- Ag2CdP2S6, neutral P-on-Ag antisite in a sheet, 33-atom cell: PBEsol (remark: doubtful) electron affinity 4.14 eV
- tetragonal Zr5Se4 [I4/m, #87], (001) surface plane, film thickness 3.6 Å: HSE06 electron affinity 3.28 eV
- Sn3GeO8 [Immm], (010) surface, 9.9 Å film: r2SCAN electron affinity 6.60 eV
- tetragonal Sr4PbSe5 [I4/m, #87], (100) surface plane, film thickness 9.8 Å: BEEF-vdW electron affinity 2.42 eV
- rhombohedral TlO3Cl [R3m, #160], (11-20) surface plane, film thickness 11.9 Å: r2SCAN electron affinity 2.26 eV
- trigonal SnB2O3F2 [P31m, #157], two-dimensional crystal, 2 layers thick: r2SCAN+rVV10 (remark: doubtful) electron affinity 10.34 eV
- orthorhombic SrNiF4 [Cmc2_1, #36], (010) surface plane, film thickness 21.5 Å: HISS (remark: not the ground state) electron affinity 1.59 eV
- tetragonal Rb4GaI5 [I4, #79], (100) surface plane, film thickness 11.2 Å: SG4 electron affinity 1.48 eV
- HfTiS4 [C2/m], sheet, 1 layer: HISS electron affinity 5.40 eV
- trigonal Ga4NP3 [P3m1, #156], (11-20) surface plane, film thickness 5.5 Å: PBEsol electron affinity 4.41 eV
- hexagonal AuCoS2 [P6_3/mmc, #194], (11-20) surface plane, film thickness 6.6 Å: HSE06 electron affinity 4.89 eV
- monoclinic In5GaTeSe5 [Cm, #8], two-dimensional crystal, 2 layers thick: HISS (remark: doubtful) electron affinity 4.17 eV
- monoclinic RbBS3 [P2_1/c, #14], (001) surface plane, film thickness 11.2 Å: r2SCAN electron affinity 2.60 eV
- triclinic CuCo2As2O8 [P-1, #2], (001) surface plane, film thickness 12.4 Å: r2SCAN+rVV10 electron affinity 6.19 eV
- hexagonal PtS2 (platinum disulphide) [P6_3mc, #186], two-dimensional crystal, 2 layers thick: TASK (remark: doubtful) electron affinity 4.53 eV
- monoclinic CsTlF2 [C2/m, #12], (010) surface plane, film thickness 8.3 Å: r2SCAN electron affinity 1.01 eV
- perovskite NaCoF3, (100) surface plane, film thickness 11.2 Å: r2SCAN (remark: not the ground state) electron affinity 3.86 eV
- Tl4ZrTe4 [C2/m], (110) surface, 8.1 Å film: r2SCAN+rVV10 electron affinity 3.53 eV
- orthorhombic Fr2Se3 [Cmc2_1, #36], (110) surface plane, film thickness 19.5 Å: r2SCAN+D3(BJ) electron affinity 2.59 eV
- BiSbSe2Te [P21/m], sheet, 2 layers: LAK electron affinity 4.57 eV
- rhombohedral KO3Br [R3m, #160], (11-20) surface plane, film thickness 8.9 Å: HSE06@PBE electron affinity 1.94 eV
- Ca2MnI6, neutral Mn on the Ca site (MnCa) in a sheet, 36-site supercell: HSE06 electron affinity 2.90 eV
- Al5P4Sb [I-4], (100) surface, 17.7 Å film: r2SCAN electron affinity 4.30 eV
- ScGeBiTe4, two-dimensional crystal: SCAN+rVV10 (remark: doubtful) electron affinity 5.12 eV